CoFe3YLu in P63mc, No. 186 | r²SCAN | ΔH_f -0.08 eV atom⁻¹
sodium hexathiohypodiphosphate in C2/m, No. 12 | HSE06 | theoretical E_gap 3.91 eV